formula	symmetry	case	functional	volume [Å³/atom]
Y4AgAuMg2	P4/nmm	2 + 2 superlattice	PET-OMat-S (machine-learned potential)	25.3
PbSnTi6	Pm-3	(1,1) superlattice	r2SCAN meta-GGA	18.1